Computed values

Crystal & Space group & System & Method & True tensile stress at 1% strain [GPa] & True tensile stress at 2.5% strain [GPa] & True tensile stress at 5% strain [GPa] & True tensile stress at 7.5% strain [GPa] & True tensile stress at 10% strain [GPa] & True tensile stress at 12.5% strain [GPa] \\
\hline
silicon & Fd$\bar{3}$m, no. 227 & constant hydrostatic P = 4 GPa, tension ∥ [111], other σ$_{ij}$ relaxed, σ and ε referenced to the state under P alone & r²SCAN & 2.04 & 5.03 & 9.82 & 14.2 & 18.1 & 21.4 \\
aluminum nitride & P6$_{3}$mc, no. 186 & ordered S-for-N substitution (1 per 8 N sites), B4 parent lattice, cell formula Al$_{8}$N$_{7}$S, cell symmetry P3m1, total charge 0, tensile axis [0001], uniaxial stress conditions & PBEsol & 2.81 & 7.16 & 14.2 & 20.8 & 26.3 & 29.6 \\